Computed values

[r2SCAN+rVV10] tetragonal AgCuInGaTe4 (space group I-4, tetragonal), (101) face: γ_surf = 0.47 J/m2
[G₀W₀@r2SCAN] langasite-type Ba3Ga3NbSi2O14: Nv*K* (holes, G_0W_0) = 1.9, mh* (G0W0, lightest direction) = 1.62 m_0, one-shot GW effective mass of holes in the heaviest direction = 19.89 m_0, assured hole complexity factor (G0W0) = 1.9, assured hole density-of-states effective mass (G0W0) = 5.47 m_0
[PBEsol, from the optical spectrum] orthorhombic TiNbO4 (titanium niobium oxide) (space group Cmmm, orthorhombic), wavelength: 633, thickness: 10: Drude plasma frequency = 3.68 eV
[r2SCAN+rVV10] trigonal Pd2SnSe3 (palladium tin selenide) (space group P-3m1, trigonal): net spin moment = 0.00 μ_B/atom
[DFT-HSE06] orthorhombic ThHf2N4 (thorium hafnium nitride) (space group Pnma, orthorhombic): mean atomic volume = 13.1 Å3/atom
[linear response in r2SCAN] RhGe (space group Pnma): r2SCAN electron-phonon coupling strength = 0.63
[DFT-HSE06] CdGaSbTe (space group Pmn21): theoretical direct gap Eg^dir = 0.96 eV
[r2SCAN+rVV10] TlCu2TaS4 (space group Ama2): formation enthalpy = -0.74 eV/atom
[DFT-PBEsol] orthorhombic KLi2P (potassium lithium phosphide) (space group Pmmn, orthorhombic), temperature: 300: largest principal value of the PBEsol BTE lattice thermal conductivity tensor at 300 K = 4.21 W/(m K), κl,avg (300 K, isotopically pure, BTE, PBEsol) = 2.77 W/(m K), relative contribution of four-phonon processes to the scattering of heat-carrying modes at 300 K, from the Boltzmann transport equation with the PBEsol functional = 12.0 %, phonon mean free path at 50% cumulative lattice thermal conductivity at 300 K (BTE, PBEsol) = 8.1 nm, lattice thermal conductivity along the a axis at 300 K from the Boltzmann transport equation with the PBEsol functional = 4.21 W/(m K), lattice thermal conductivity along the b axis at 300 K from the Boltzmann transport equation with PBEsol = 2.42 W/(m K)
[r2SCAN+rVV10] monoclinic Sr3Zn2Bi4 intermetallic (space group C2/m, monoclinic): bulk modulus B0 = 36 GPa
[r2SCAN+rVV10] tetragonal MgCd2ZnSe4 (magnesium cadmium zinc selenide) (space group I-4, tetragonal), (102) face: γ_surf = 0.53 J/m2
[r2SCAN+rVV10] cubic Sc2N (scandium nitride) (space group Fd-3m, cubic): plasma frequency anisotropy ωp,mid/ωp,max along the principal axes = 1, total solar absorptance of a smooth, flat surface = 56 %, visible light transmittance of a film 10 nm thick = 42 %, LSPR quality factor −ε′/ε″ (λ = 633 nm) = 0.00, reflectance (633 nm) = 44 %, reflectance difference between polarizations at 633 nm = 0 points